Simulation summary

At the DFT-PBEsol level, tetragonal YOF (space group P4/nmm) (+1.5% shear strain between [110] and [001]) shows a strain-induced change in total energy of 0.318 meV per atom and a τ of 0.518 GPa.
At the DFT-PBEsol level, NaIn2GaI4 (space group P2/m) (uniaxial strain ε = +0.75% along [001]) shows a strain-induced change in total energy of 0.085 meV per atom and a uniaxial stress (tension positive) of 0.101 GPa.
According to DFT (LDA), HgPtCl6 (space group C2/m) (uniaxial strain ε = +3% along [001]) has a strain-induced change in total energy of 1.509 meV per atom and a uniaxial stress (tension positive) of 0.775 GPa.
According to GFN1-xTB (tight binding), Al3PAs2 (space group P6_3mc) (-3% axial strain along [1-100] at fixed cross-section) has a strain-induced change in total energy of 7.110 meV per atom and a uniaxial stress (tension positive) of -3.588 GPa.
According to AM05, CaO2 (space group Cmcm) (+3% biaxial strain in the (001) plane, other dimensions held) has a strain-induced change in total energy of 10.69 meV per atom and a mean in-plane normal stress in the tension-positive convention of 3.848 GPa.
According to AM05, silver aluminum ditelluride (space group I-42d) (-0.8% equibiaxial strain in (110)) has a strain-induced change in total energy of 0.975 meV per atom and a mean in-plane normal stress in the tension-positive convention of -0.634 GPa.
According to DFT-r2SCAN, InAl2N3 (space group Imm2) (+2.4% equibiaxial strain in (001)) has a strain-induced change in total energy of 9.652 meV per atom and a mean in-plane normal stress in the tension-positive convention of 5.365 GPa.
According to DFT-r2SCAN, lithium niobite (LiNbO2) (uniaxial strain ε = -3% along [11-20]) has a strain-induced change in total energy of 11.80 meV per atom and a uniaxial stress (tension positive) of -13.51 GPa.
At the DFT-PBEsol level, cubic diamond (carbon) (-2.4% equibiaxial strain in (110)) shows a strain-induced change in total energy of 27.56 meV per atom and a mean in-plane normal stress in the tension-positive convention of -33.03 GPa.
At the DFT-r2SCAN level, wolframite-type scandium orthotantalate (uniaxial strain ε = -3% along [010]) shows a strain-induced change in total energy of 5.907 meV per atom and a uniaxial stress (tension positive) of -5.404 GPa.
According to TM, Al2BAs3 (space group Imm2) (+1% equibiaxial strain in (100), other strain components zero) has a strain-induced change in total energy of 2.828 meV per atom and a mean in-plane normal stress in the tension-positive convention of 2.309 GPa.
According to PBEsol+D3(BJ), BeZnTe2 (space group R3m) (+2.4% equibiaxial strain in (0001), other strain components zero) has a strain-induced change in total energy of 11.03 meV per atom and a mean in-plane normal stress in the tension-positive convention of 3.111 GPa.
According to DFT-PBEsol, Na2Li2SnO4 (space group C2/m) (+3% axial strain along [100] at fixed cross-section) has a strain-induced change in total energy of 3.929 meV per atom and a uniaxial stress (tension positive) of 3.448 GPa.
At the MS2 level, RbLi2SbBr6 (space group R-3) (+1.6% equibiaxial strain in (0001), other strain components zero) shows a strain-induced change in total energy of 1.901 meV per atom and a mean in-plane normal stress in the tension-positive convention of 0.566 GPa.
At the DFT-PBEsol level, CdHfO3 (space group R-3) (+1.6% biaxial strain in the (10-10) plane) shows a strain-induced change in total energy of 4.079 meV per atom and a mean in-plane normal stress in the tension-positive convention of 3.079 GPa.
According to PET-OMat-S (machine-learned potential), La3AuGa2 (space group P4/mmm) (-0.75% equibiaxial strain in (001)) has a strain-induced change in total energy of 0.532 meV per atom and a mean in-plane normal stress in the tension-positive convention of -0.434 GPa.